Computed values

With r²SCAN+rVV10, we obtain for Er-doped monoclinic ZrO₂ (P21/c) with Er on 6.25% of cation sites and charge-compensating vacancies on 1.56% of O sites (coherent with the (001) plane of the polar phase at -2% biaxial strain, in its own most stable orientation, one SQS supercell (Zr₃₀Er₂O₆₃)) a mean Born charge of erbium of 3.90 e, a mean Born charge of zirconium of 5.28 e and a mean Born charge of oxygen of -2.64 e. Calculations on polar o-Hf₀.₅Zr₀.₅O₂ with 6.25% of the cations replaced by Er and 1.56% of the O sites left vacant as compensation ((111) layer biaxially strained by 0%, one Hf₁₅Zr₁₅Er₂O₆₃ quasirandom cell, no configurational averaging) with r²SCAN+rVV10 yield a mean Born charge of erbium of 3.92 e, a mean Born charge of hafnium of 5.22 e, a mean Born charge of zirconium of 5.30 e and a mean Born charge of oxygen of -2.63 e.